- Si dangling bond (backed by three Si) with Al in place of the Si near the interface of SiO2 on Si0.75Ge0.25(001) strained to Si, 0.8 Å into the Si0.75Ge0.25 from interface 2: HSE (remark: one site in one model; a hybrid's energy for a metal is a doubtful reference; not checked against measurements) passivation reaction energy (negative if exothermic) exchanging atoms with fcc Al and Si (Fermi level at mid-gap of Si0.75Ge0.25) -0.28 eV